{"compound": "Al,Gd-codoped polar orthorhombic (Pca2_1) HfO₂ with Al on 6.25% and Gd on 6.25% of the cation sites and compensating vacancies on 3.12% of the O sites", "system": "0 GPa, Hf₂₈Al₂Gd₂O₆₂ quasirandom supercell, single configuration, single domain, 1-axis on the long axis, 3-axis on the polarization vector as defined from cubic fluorite", "method": "r²SCAN+rVV10", "remark": "not checked against measurements; the polar phase is strongly distorted; functionals disagree widely", "piezoelectric tensor component e33 [C/m²]": -0.39}
{"compound": "monoclinic hafnia", "space_group": "P2₁/c, monoclinic", "system": "pair made of tantalum at the hafnium position and zirconium at the hafnium position, charge -1, spin 1, about C1 symmetry, nucleus: Hf with 7 O at 2.04 to 2.26 Å, 3.4 Å from the atom with the most spin", "method": "DD-PBE0 on HSE06 geometries", "Voronoi spin population of the atom [electrons]": 0.017}
{"compound": "the reaction TaF* → Ta* + F* on Si-terminated TaSi2(10-12) precovered with 3.9 Cl per nm²", "system": "1.53 nm² cell", "method": "harmonic transition-state theory on rev-vdW-DF2", "remark": "this method missed its lab check on clean surfaces' barriers; an adsorbed state may be short-lived", "lg(k_rev/s⁻¹) at 300 °C, site-normalised, unit coverages": 11.3}
{"compound": "hydroxylated anatase TiO₂(001) at a terminal OH coverage of 4.7 nm⁻²", "system": "Ti atom (in C2H7O3Ti; bonded to 3 O, and to 2 O of the surface) of the adsorbed product of the step O-Ti(OMe)3* + H2O → O-Ti(OH)(OMe)2* + MeOH (earlier: Ti(OMe)4 monomer binds at O-H and loses OMe as MeOH), θ = 0.78 nm⁻²", "method": "PBEsol ΔSCF on r²SCAN+rVV10 geometries", "remark": "its lab check passed, but had no case like this; the real surface's full reconstruction is left out; the product may have lower forms; less sure for a transition metal in a compound", "Ti 2p3/2 binding energy shift relative to the substrate peak [eV]": -0.35}
{"compound": "low-density amorphous InGaZnO₄ (5.24 g/cm³)", "system": "Zn atom (bonded to 4 O; 3.14 Å from the defect) at an O vacancy with one H 2.5 Å away (charge -1; as H on metal; the missing O was bonded to 2 In and 2 Zn; the metals nearest to the vacant site are In at 1.7 Å, Zn at 1.8 Å, In at 2.1 Å, Zn at 2.3 Å and Ga at 3.4 Å)", "method": "LAK on r²SCAN geometries", "remark": "such values missed their lab check; a learned potential made the glass; it may ionize in a larger cell; metals trap two of the electrons, and in HSE06 such forms are almost never as stable as charge +1", "⁶⁷Zn NQCC (C_Q) [MHz]": -24.0}
{"compound": "diamond cubic silicon", "space_group": "Fd-3m, cubic", "system": "pair made of substitutional tin and an interstitial copper atom, charge 0, spin 1/2, about C2v symmetry, nucleus: Si with 4 Si at 2.35 to 2.36 Å, 4.8 Å from the atom with the most spin, mean of 2 alike", "method": "r²SCAN on HSE06 geometries", "remark": "probably depends on the cell's size", "Voronoi spin population of the atom [electrons]": 0.032}
{"compound": "clean Cu(111)", "system": "surface Cu atom (bonded to 9 Cu, and to P of the adsorbate; 0.3 Å above the adsorbate-free surface's top heavy atom) beside intact adsorbed P(NMe2)3, θ = 1.14 nm⁻²", "method": "RPBE ΔSCF on r²SCAN+rVV10 geometries", "remark": "its lab check passed, but had no case like this", "EB(Cu 2p3/2) (EF = 0, calibrated to one experimental line) [eV]": 932.97, "Cu 2p3/2 binding energy shift relative to the substrate peak [eV]": 0.16}
{"compound": "the reaction SiFI3* → SiFI2* + I* on Si-terminated HfSi(210) (axes b < c < a)", "method": "r²SCAN+rVV10//rev-vdW-DF2", "remark": "the same calculation in rev-vdW-DF2 missed its lab check; it probably has a faster way to split; no saddle, as the path falls straight to the products", "Ea,app along the proposed path (gas-phase reactant as reference) [eV]": -2.55}